Calculated properties

Within N12, Mg₄SSe₂Te (space group Aem2) is found to have a computed band gap of 1.92 eV.
Hf₃PtS₈ (space group P-3m1) (in the Hf₃PtSe₈ lattice) was studied in HSE06+D3(BJ), where its computed band gap equals 1.90 eV.
Within GW (G0W0 from r2SCAN), HfZrMo₄O₁₆ (space group C2) ((001) in-plane biaxial strain of -1%) is found to have a computed band gap of 4.57 eV.
C16H11BrO (space group P21/c) was studied in rVV10, where its computed band gap equals 1.80 eV.
Within B3PW91, Pb₃CdS₄ (space group P4/mmm) is found to have a computed band gap of 1.07 eV.
Within WC, CaGe₄O₉ (space group C2) ((010) in-plane biaxial strain of +1%) is found to have a computed band gap of 3.05 eV.
K2CdSnI6 (space group R3) (-1% biaxial strain in the (0001) plane) was studied in HSE, where its computed band gap equals 1.86 eV.
SrAsH (space group R3m) ((0001) in-plane biaxial strain of -1.5%) was studied in B1WC, where its computed band gap equals 1.32 eV.